N dangling bond (backed by two Si) with added H near the interface of SiO2 on Si3N4 (model 2), 1.2 Å into the amorphous Si3N4 from interface 2 by HISS (remark: one site in one model; one charge is only metastable; a lower structure may be missing; the same calculation in HSE06 missed its lab check) -> trap energy ET − EV for the +1/0 transition, with respect to the a-Si₃N₄ valence band -1.29 eV